Computed values

When Al₄GaN₅ (space group Immm) is calculated with DD-RSH-CAM, the calculated band gap is 5.48 eV.
When AlB₃N₂P₂ (space group Cm) is calculated with HSE12, the calculated band gap is 2.90 eV.
When TlCs₂As (space group Amm2) is calculated with HSE12, the calculated band gap is 0.85 eV.
We ran GGA-PBEsol on a (110) film of VWFe2 (about 8 Å thick, with Ru for the outermost Fe) and found that its calculated band gap is 0.00 eV.
We ran HSE on the (010) facet of Ir₅WTi₆ (space group Cmmm) (19.3 Å film) and found that its calculated band gap is 0.00 eV.
When the (110) facet of SnCsSb (space group C2/m) (8.4 Å film) is calculated with WC, the calculated band gap is 0.44 eV.
When Sr2AgB2S6 (space group C2/m) is calculated with DFT-LDA, the calculated band gap is 0.00 eV.
We ran HISS on the (101) facet of La₄Ba₂As₃N₂ (space group I4/mmm) (4.8 Å film) and found that its calculated band gap is 0.00 eV.